Formula, Symmetry, Case, Method, Mean outward shift of the defect site's first shell of neighbours [Å], Largest shift of a host atom [Å]
InGa5P2As4, #8, "neutral vacancy on the arsenic sublattice (VAs) (site 4 of 4), 36-atom host supercell", r²SCAN, -0.119, 0.487